First-principles data

Si vacancy holding 3 added H near the interface of SiO2 on Si0.75Ge0.25(001) with the in-plane lattice of Si, 3.5 Å into the Si0.75Ge0.25 from interface 1 by DFT (r2SCAN) (remark: one site in one model; one charge is only metastable; the same calculation in HSE06 missed its lab check) => ε(+1/0) − E_VBM, Si0.75Ge0.25 -0.35 eV